(101) surface of α-cristobalite SiO2 with 4.9 Q³ silanols/nm², band of the Si-O stretch of OH bonded to Si (mixed with the motion of the slab's own bonds; one mode per cell) at the reacting site after the step O-Hf(OMe)3* + H2S → O-Hf(OMe)2(SH)* + MeOH (earlier: Hf(OMe)4 monomer binds at O-H and loses OMe as MeOH), simulation cell of 1.6 nm²; rev-vdW-DF2 (remark: the product may have lower forms); average interatomic distance in the bonds that stretch 1.643 Å